First-principles data

formula  space group  system  theory  remark  result
Cd4ZnSe5  R3m  -  HSE06  -  theoretical band gap Eg 1.57 eV
CdGa4As4S  R3m  -  r2SCAN+rVV10  -  heat of formation -0.50 eV atom⁻¹
HgCd4S5  P63mc  no spin  r²SCAN  -  theoretical band gap Eg 1.02 eV
hafnium tantalum selenide (HfTaSe)  P4/nmm  -  r2SCAN+D4  -  rigidity modulus 48 GPa; modulus of elasticity 118 GPa
sillenite Bi12SiO20  -  -  HSE06 with spin-orbit coupling where it matters, at 300 K  -  density of states effective mass for electrons mde with the HSE06 hybrid functional 1.68 m0
Mn-Fe-Co compound MnFe2Co3  P4/mmm  -  r²SCAN  -  bulk modulus 206 GPa
zirconium aluminum nitride (Zr4AlN2)  Cmcm  (130) face  PBEsol  -  vacuum work function 3.67 eV
Cu2MgSiSe4  Pmn21  interstitial H  the study of a defect (r2SCAN+rVV10, against HSE06's band edges)  -  defect formation energy (DFE) with EF at the center of the band gap, under defect-favoring growth conditions 1.62 eV
vanadium tungsten selenide (VW7Se16)  P-6m2  -  r2SCAN+rVV10  -  heat of formation -0.63 eV atom⁻¹
Na2TeO3(100) surface  P2_1/c  -  r²SCAN  -  specific surface energy 0.24 J/m^2
wurtzite AlN  P63mc  neutral Al vacancy  r2SCAN with the RPA's correction  -  Al vacancy formation energy with RPA correction 10.25 eV
ordered CdSe0.8S0.2  P3m1  neutral Se vacancy (VSe)  r2SCAN+rVV10  -  ΔM_tot per vacancy 0.00 μ_B
Y-Pb compound Y5Pb3  P6_3/mcm  -  r²SCAN  -  average vacancy-set energy 1.61 eV
lutetium zirconium oxide (Lu2Zr2O7)  C2/m  -  HSE06  -  theoretical direct band gap 5.94 eV
Mg-V-Ru compound MgV2Ru3  P-3m1  -  r²SCAN  -  volume 13.6 Å3/atom
Zr3Zn3O  Fd-3m  (211) surface  PBEsol  -  specific surface energy 1.77 J/m^2
Cu-Al compound Cu3Al4  Ia-3d  -  r²SCAN  -  heat of formation -0.19 eV atom⁻¹
silver zinc indium telluride (AgZn2InTe4)  I-4  -  r2SCAN+rVV10  -  volume 30.6 Å3/atom
calcium indium oxide (Ca3In2O6)  Pbam  (130) face  r²SCAN  may be polar  specific surface energy 1.37 J/m^2
BaTi5O11  P21/c  Y on Ti's site  r2SCAN, against HSE06's band edges  -  donor ionization energy 3.07 eV; acceptor energy level EA measured from the top of the valence band 1.21 eV; deepest defect level measured from the nearest band edge 1.21 eV
Ta-Nb-Mo compound TaNb2Mo2  I4/mmm  -  r²SCAN  -  volume 16.9 Å3/atom
LiCa3Co16O32  P1  -  r2SCAN+U  -  volume 11.4 Å3/atom
Ti2AlSb3  P-4m2  -  r²SCAN  -  heat of formation -0.41 eV atom⁻¹
calcium rhodium silicide (CaRh3Si2)  P6/mmm  -  r²SCAN  -  heat of formation -0.96 eV atom⁻¹
Hf-Rh-Ga compound HfRhGa  P-62m  (11-21) face  r²SCAN  -  specific surface energy 1.73 J/m^2
Mn-Pd compound MnPd2  Pnma  -  r²SCAN  -  bulk modulus 154 GPa
Mn-Zn-Ga compound Mn2Zn5Ga  Pbam  (201) face  r²SCAN  on (201), O next to Mn, H to Mn and Zn  r2SCAN E_act for H2O_ads dissociation 1.14 eV; r2SCAN E_act for surface dissociation of H2O (gas-phase initial state) 0.77 eV; ETS for H2O dissociation in r2SCAN 0.768 eV
yttrium iron silicide (YFe2Si2)  I4/mmm  -  PBEsol  -  rigidity modulus 88 GPa; modulus of elasticity 221 GPa
Al2SeS2(100) surface  Cc  -  r²SCAN  perhaps lowered by a distortion  specific surface energy 0.61 J/m^2
hexagonal Pd2Ge  P-62m  Al interstitial (Al_{i})  r²SCAN  -  single-Al insertion potential 0.12 V; V(host + one Al atom) − V(host) 19.2 Å3; Δμ_tot of the cell upon incorporation of a single Al atom 0.00 μ_B
scandium hafnium nitride (ScHf3N4)  Pm-3m  (100) face  r2SCAN+rVV10  -  specific surface energy 1.92 J/m^2
In3AsS2(100) surface  Pmma  -  r²SCAN  -  specific surface energy 0.43 J/m^2